Calculated properties

compound & system & method & remark & shortest edge of the pseudocubic cell [Å] & middle edge of the pseudocubic cell [Å] & longest edge of the pseudocubic cell [Å] \\
\hline
P21/c Hf0.5Zr0.5O2 with 6.25% of the cations replaced by Ce & stress-free, one quasi-random Hf15Zr15Ce2O64 cell & DFT-HSE06 & not checked against measurements & 5.166 & 5.202 & 5.341 \\
gadolinium–scandium co-doped tetragonal HfO2 (P42/nmc), on 3.12% and 3.12% of cation sites respectively, with 1.56% of O sites vacant as compensation & stress-free, one quasi-random Hf30GdScO63 cell & r2SCAN+rVV10 & not checked against measurements; the tetragonal cell is distorted, and is tetragonal only on average & 5.060 & 5.086 & 5.170 \\
Hf0.5Zr0.5O2, tetragonal, S.G. P42/nmc, cation sites 3.12% La and 3.12% Ta & stress-free, one quasi-random Hf15Zr15LaTaO64 cell & DFT-r2SCAN & not checked against measurements; the tetragonal cell has distorted in this method & 5.099 & 5.115 & 5.282 \\
aluminum–gallium co-doped tetragonal ZrO2 (P42/nmc), on 3.12% and 3.12% of cation sites respectively, with 1.56% of O sites vacant as compensation & stress-free, one quasi-random Zr30AlGaO63 cell & DFT-PBEsol & not checked against measurements & 5.056 & 5.057 & 5.169 \\
antipolar orthorhombic Pbca Hf0.5Zr0.5O2 with 3.12% uncompensated O vacancies on the O sites & stress-free, one quasi-random Hf16Zr16O62 cell & DFT-r2SCAN & not checked against measurements & 5.028 & 5.062 & 5.248 \\
t-phase (P42/nmc) ZrO2 with Sn dopants on 6.25% of cation sites and non-charge-compensating vacancies on 3.12% of O sites & stress-free, one quasi-random Zr30Sn2O62 cell & r2SCAN+rVV10 & not checked against measurements & 5.088 & 5.089 & 5.209 \\
non-polar orthorhombic (Pbcn) HfO2 with Sn on 3.12% of the cation sites and uncompensated vacancies on 3.12% of the O sites & stress-free, one quasi-random Hf31SnO62 cell & DFT-PBEsol & not checked against measurements & 4.910 & 5.192 & 5.702 \\
antipolar orthorhombic (Pbca) ZrO2 with Ce on 6.25% of the cation sites & clamped to the polar phase's (111) plane at 0% biaxial strain, in its own lowest orientation, one quasi-random Zr30Ce2O64 cell & DFT-PBEsol & not checked against measurements & 5.063 & 5.095 & 5.265 \\
HfO2, tetragonal, S.G. P42/nmc, cation sites 12.5% Lu and 12.5% Nb & stress-free, one quasi-random Hf24Lu4Nb4O64 cell & DFT (LDA) & not checked against measurements & 5.021 & 5.038 & 5.096 \\
Fe-substituted m-phase HfO2 (P21/c) with a Fe cation fraction of 12.5% and a compensating O-vacancy fraction of 3.12% & stress-free, one quasi-random Hf28Fe4O62 cell & DFT (LDA) & not checked against measurements & 5.043 & 5.102 & 5.224 \\
P21/c ZrO2 with 12.5% of the cations replaced by C & stress-free, one quasi-random Zr28C4O64 cell & DFT-r2SCAN & not checked against measurements & 5.164 & 5.223 & 5.361 \\
antipolar orthorhombic (Pbca) HfO2 with Sc on 6.25% of the cation sites and Ta on 6.25% of the cation sites & stress-free, one quasi-random Hf28Sc2Ta2O64 cell & DFT-r2SCAN & not checked against measurements & 4.994 & 5.053 & 5.219 \\
Ca-substituted polar orthorhombic Hf0.5Zr0.5O2 with Ca on 3.12% of cation sites and 1.56% of the O sites vacant to compensate it & clamped to the polar phase's (111) plane at +2% biaxial strain, in its own lowest orientation, one quasi-random Zr16Hf15CaO63 cell & DFT-r2SCAN & not checked against measurements & 5.100 & 5.128 & 5.314 \\
Hf0.5Zr0.5O2, tetragonal, S.G. P42/nmc, cation sites 6.25% Y and 6.25% Ta & stress-free, one quasi-random Hf14Zr14Y2Ta2O64 cell & DFT (LDA) & not checked against measurements & 5.026 & 5.041 & 5.104 \\
tetragonal polymorph of Hf0.5Zr0.5O2 (P42/nmc) & clamped to the polar phase's (101) plane at +3% biaxial strain, in its own lowest orientation, one quasi-random Hf16Zr16O64 cell & DFT-r2SCAN & not checked against measurements; the tetragonal cell is distorted, and is tetragonal only on average & 5.061 & 5.202 & 5.231 \\
HfO2 in the tetragonal P42/nmc structure with Be replacing 9.38% of the cations, charge-balanced by vacancies on 4.69% of the O sites & stress-free, one quasi-random Hf29Be3O61 cell & r2SCAN+rVV10 & not checked against measurements; the tetragonal cell is distorted, and is tetragonal only on average & 5.044 & 5.055 & 5.164 \\